We ran r²SCAN on the (11-20) surface plane of ZnCdSeTe [R3m] (8.6 Å thick layer) and found that its mean nearest-neighbor separation is 2.514 Å, its z_max − z_min of the slab's atomic positions is 6.917 Å and its shortest interatomic distance d_min is 2.383 Å.

We ran PBE on the (001) surface plane of zinc metaphosphate (ZnP2O6) [C2/c] (4.7 Å thick layer) and found that its mean nearest-neighbor separation is 1.576 Å, its z_max − z_min of the slab's atomic positions is 6.308 Å and its shortest interatomic distance d_min is 1.473 Å.